{"formula": "Li2BaGeO4", "sg": "I-42m, #121", "xc": "DFT-PBEsol", "elastic stiffness constant C33 [GPa]": 115.3, "elastic stiffness constant C44 [GPa]": 30.22, "Poisson's ratio from the Hill-averaged bulk and shear moduli": 0.314, "polycrystalline longitudinal elastic wave velocity vl [km/s]": 5.289, "polycrystalline shear wave velocity [km/s]": 2.755, "Debye temperature ΘD from the average sound velocity [K]": 392.2}